Relaxed structures from a DFT study of monolayer PtSe2 on a polar monolayer of α-In2Se3-type Al2Se3; 1×1 on 1×1 cells, the polar layer strained to fit

They can include metastable forms, forms that only their symmetry keeps from distorting, and reference structures, such as a clean host or a free molecule. Many lattices were held, and may come from another functional.

A free-standing sheet (2 Al and 3 Se atoms), relaxed in r2SCAN+rVV10:
5
Lattice="3.1932 -1.8436 0 3.1932 1.8436 0 0 0 21" pbc="T T F"
Se 0 0 7.366
Al 2.129 0 8.51
Se 2.129 0 10.808
Al 4.258 0 12.405
Se 0 0 13.632

A free-standing sheet (2 Al and 3 Se atoms), relaxed in rev-vdW-DF2:
5
Lattice="3.2153 -1.8564 0 3.2153 1.8564 0 0 0 21" pbc="T T F"
Se 0 0 7.338
Al 2.144 0 8.501
Se 2.144 0 10.822
Al 4.287 0 12.415
Se 0 0 13.66

A free-standing sheet (2 Al, 1 Pt and 5 Se atoms), loosely relaxed in rev-vdW-DF2:
8
Lattice="3.2153 -1.8564 0 3.2153 1.8564 0 0 0 27" pbc="T T F"
Se 4.287 0 7.131
Al 0 0 8.294
Se 0 0 10.616
Al 2.144 0 12.209
Se 4.287 0 13.458
Se 4.287 0 17.21
Pt 0 0 18.542
Se 2.144 0 19.872

A free-standing sheet (2 Al, 1 Pt and 5 Se atoms), loosely relaxed in rev-vdW-DF2:
8
Lattice="3.2153 -1.8564 0 3.2153 1.8564 0 0 0 27" pbc="T T F"
Se 4.287 0 7.456
Al 0 0 8.619
Se 0 0 10.943
Al 2.144 0 12.533
Se 4.287 0 13.785
Se 2.144 0 16.893
Pt 4.287 0 18.223
Se 0 0 19.556

A free-standing sheet (2 Al, 1 Pt and 5 Se atoms), loosely relaxed in rev-vdW-DF2:
8
Lattice="3.2153 -1.8564 0 3.2153 1.8564 0 0 0 27" pbc="T T F"
Se 4.287 0 7.471
Al 0 0 8.634
Se 0 0 10.957
Al 2.144 0 12.549
Se 4.287 0 13.797
Se 2.144 0 16.871
Pt 0 0 18.197
Se 4.287 0 19.531

A free-standing sheet (2 Al, 1 Pt and 5 Se atoms), loosely relaxed in rev-vdW-DF2:
8
Lattice="3.2153 -1.8564 0 3.2153 1.8564 0 0 0 27" pbc="T T F"
Se 4.287 0 7.47
Al 0 0 8.633
Se 0 0 10.956
Al 2.144 0 12.548
Se 4.287 0 13.796
Se 0 0 16.871
Pt 4.287 0 18.201
Se 2.144 0 19.533

A free-standing sheet (2 Al, 1 Pt and 5 Se atoms), loosely relaxed in rev-vdW-DF2:
8
Lattice="3.2153 -1.8564 0 3.2153 1.8564 0 0 0 27" pbc="T T F"
Se 4.287 0 7.134
Al 0 0 8.297
Se 0 0 10.619
Al 2.144 0 12.212
Se 4.287 0 13.461
Se 4.287 0 17.205
Pt 2.144 0 18.536
Se 0 0 19.867

A free-standing sheet (2 Al, 1 Pt and 5 Se atoms), relaxed in r2SCAN+rVV10:
8
Lattice="3.1932 -1.8436 0 3.1932 1.8436 0 0 0 27" pbc="T T F"
Se 4.258 0 7.45
Al 0 0 8.594
Se 0 0 10.894
Al 2.129 0 12.491
Se 4.258 0 13.72
Se 0 0 16.931
Pt 2.129 0 18.253
Se 4.258 0 19.583

A free-standing sheet (2 Al, 1 Pt and 5 Se atoms), loosely relaxed in rev-vdW-DF2:
8
Lattice="3.2153 -1.8564 0 3.2153 1.8564 0 0 0 27" pbc="T T F"
Se 2.144 0 7.448
Al 0 0 8.694
Se 4.287 0 10.286
Al 4.287 0 12.608
Se 2.144 0 13.773
Se 4.287 0 16.911
Pt 0 0 18.236
Se 2.144 0 19.571

A free-standing sheet (2 Al, 1 Pt and 5 Se atoms), loosely relaxed in rev-vdW-DF2:
8
Lattice="3.2153 -1.8564 0 3.2153 1.8564 0 0 0 27" pbc="T T F"
Se 2.144 0 7.125
Al 0 0 8.371
Se 4.287 0 9.963
Al 4.287 0 12.285
Se 2.144 0 13.451
Se 2.144 0 17.22
Pt 4.287 0 18.552
Se 0 0 19.883

A free-standing sheet (2 Al, 1 Pt and 5 Se atoms), loosely relaxed in rev-vdW-DF2:
8
Lattice="3.2153 -1.8564 0 3.2153 1.8564 0 0 0 27" pbc="T T F"
Se 2.144 0 7.127
Al 0 0 8.372
Se 4.287 0 9.965
Al 4.287 0 12.286
Se 2.144 0 13.452
Se 2.144 0 17.218
Pt 0 0 18.55
Se 4.287 0 19.88

A free-standing sheet (2 Al, 1 Pt and 5 Se atoms), loosely relaxed in rev-vdW-DF2:
8
Lattice="3.2153 -1.8564 0 3.2153 1.8564 0 0 0 27" pbc="T T F"
Se 2.144 0 7.473
Al 0 0 8.718
Se 4.287 0 10.311
Al 4.287 0 12.633
Se 2.144 0 13.797
Se 0 0 16.87
Pt 4.287 0 18.196
Se 2.144 0 19.53

A free-standing sheet (2 Al, 1 Pt and 5 Se atoms), loosely relaxed in rev-vdW-DF2:
8
Lattice="3.2153 -1.8564 0 3.2153 1.8564 0 0 0 27" pbc="T T F"
Se 2.144 0 7.433
Al 0 0 8.679
Se 4.287 0 10.271
Al 4.287 0 12.594
Se 2.144 0 13.76
Se 4.287 0 16.932
Pt 2.144 0 18.261
Se 0 0 19.595

A free-standing sheet (2 Al, 1 Pt and 5 Se atoms), relaxed in r2SCAN+rVV10:
8
Lattice="3.1932 -1.8436 0 3.1932 1.8436 0 0 0 27" pbc="T T F"
Se 2.129 0 7.439
Al 0 0 8.667
Se 4.258 0 10.263
Al 4.258 0 12.562
Se 2.129 0 13.706
Se 0 0 16.949
Pt 2.129 0 18.274
Se 4.258 0 19.602

A free-standing sheet (2 Al, 1 Pt and 5 Se atoms), relaxed in rev-vdW-DF2:
8
Lattice="3.2153 -1.8564 0 3.2153 1.8564 0 0 0 27" pbc="T T F"
Se 4.287 0 7.49
Al 0 0 8.653
Se 0 0 10.977
Al 2.144 0 12.568
Se 4.287 0 13.817
Se 0 0 16.84
Pt 2.144 0 18.164
Se 4.287 0 19.5

A free-standing sheet (2 Al, 1 Pt and 5 Se atoms), relaxed in rev-vdW-DF2:
8
Lattice="3.2153 -1.8564 0 3.2153 1.8564 0 0 0 27" pbc="T T F"
Se 2.144 0 7.445
Al 0 0 8.691
Se 4.287 0 10.283
Al 4.287 0 12.606
Se 2.144 0 13.771
Se 0 0 16.913
Pt 2.144 0 18.243
Se 4.287 0 19.575

A free-standing sheet (2 Al and 3 Se atoms), relaxed in optB86b-vdW:
5
Lattice="3.2127 -1.8549 0 3.2127 1.8549 0 0 0 21" pbc="T T F"
Se 0 0 7.337
Al 2.142 0 8.502
Se 2.142 0 10.823
Al 4.284 0 12.415
Se 0 0 13.661

A free-standing sheet (2 Al, 1 Pt and 5 Se atoms), relaxed in optB86b-vdW:
8
Lattice="3.2127 -1.8549 0 3.2127 1.8549 0 0 0 27" pbc="T T F"
Se 4.284 0 7.482
Al 0 0 8.647
Se 0 0 10.971
Al 2.142 0 12.561
Se 4.284 0 13.812
Se 0 0 16.85
Pt 2.142 0 18.174
Se 4.284 0 19.511

A free-standing sheet (2 Al, 1 Pt and 5 Se atoms), relaxed in optB86b-vdW:
8
Lattice="3.2127 -1.8549 0 3.2127 1.8549 0 0 0 27" pbc="T T F"
Se 2.142 0 7.441
Al 0 0 8.688
Se 4.284 0 10.28
Al 4.284 0 12.602
Se 2.142 0 13.769
Se 0 0 16.916
Pt 2.142 0 18.247
Se 4.284 0 19.58
